- substitutional N at the O site in low-density amorphous InGaZnO4 (ρ = 5.24 g/cm³), at an O site with original Ga–O bonds of 1.86 and 1.90 Å and Zn–O bonds of 2.03 and 2.27 Å: r2SCAN (remark: a learned potential made the glass; not checked against measurements, and a related check on crystals missed; one site in one model; includes a lasting rearrangement of the glass) transition level above valence band (+1/-1) 0.12 eV
- trigonal tellurium, Ru_i: HSE06 (remark: an unsure finite-size correction; a lower state may be missing; spin-orbit coupling matters here, and is left out; less sure for a partly filled d or f shell; a charge may not be stable; this method missed its lab check) transition level above valence band (+2/+1) 0.17 eV, transition level below conduction band (+2/+1) 0.55 eV, transition level above valence band (+1/0) 0.35 eV, transition level below conduction band (+1/0) 0.37 eV, transition level above valence band (0/-1) 0.48 eV, transition level below conduction band (0/-1) 0.24 eV
- Se-substitutional B in freestanding ML InSe: rev-vdW-DF2 (remark: such values missed their lab check) transition level above valence band (+2/+1) -0.71 eV, transition level below conduction band (+2/+1) 2.17 eV, transition level relative to the vacuum level (+2/+1) -6.87 eV, transition level above valence band (+1/0) 0.41 eV, transition level below conduction band (+1/0) 1.06 eV, transition level relative to the vacuum level (+1/0) -5.75 eV
- rhombohedral Sb2Te3 [R-3m], interstitial Na: r2SCAN+rVV10 with HSE06 band edges + a hydrogenic model with r2SCAN's band mass (remark: an unsure finite-size correction; a lower state may be missing; spin-orbit coupling matters here, and is left out; this method missed its lab check) transition level above valence band (+1/0) 0.43 eV, transition level below conduction band (+1/0) 0.00 eV
- cubic boron arsenide [F-43m], Co_i: HSE06 (remark: a lower state may be missing; less sure for a partly filled d or f shell; this method missed its lab check) transition level above valence band (+1/0) 1.21 eV, transition level below conduction band (+1/0) 0.62 eV
- Si-substitutional N in freestanding ML WSi2N4: r2SCAN+rVV10 (remark: such values missed their lab check) transition level above valence band (0/-1) 0.71 eV, transition level below conduction band (0/-1) 1.53 eV, transition level relative to the vacuum level (0/-1) -4.51 eV
- interstitial Pt inside the layer in free-standing monolayer 1T-PtS2: dielectric-dependent range-separated hybrid r2SCAN (remark: the same atoms are lower as another defect; such values missed their lab check) transition level above valence band (+1/0) 0.96 eV, transition level below conduction band (+1/0) 2.20 eV, transition level relative to the vacuum level (+1/0) -6.31 eV, transition level above valence band (0/-1) 2.29 eV, transition level below conduction band (0/-1) 0.87 eV, transition level relative to the vacuum level (0/-1) -4.97 eV
- baddeleyite-type hafnia, P_O, Wyckoff position 4e, coordinated by 3 Hf and 1 O at an average distance of 2.19 Å: G0W0 from r2SCAN + r2SCAN relaxation energies (remark: an unsure finite-size correction; the host's gap may be too narrow; not converged with the cell's size; not checked against measurements) transition level above valence band (+5/+3) 2.57 eV